Computed values

Q: What does HISS give for Ru on the Hf site in monoclinic hafnium dioxide (total spin moment of 2 μB in the +2 charge state and 3 μB in the +1 charge state) (remark: a lower electronic state was found; the host also self-traps holes; such barriers missed their lab check, and real ones can be far lower)?
A: The classical barrier to hole trapping by the defect in charge state +1, from configuration-coordinate curves is 0.13 eV and the nonradiative hole capture barrier in the Marcus approximation, charge state +1 before capture is 0.12 eV.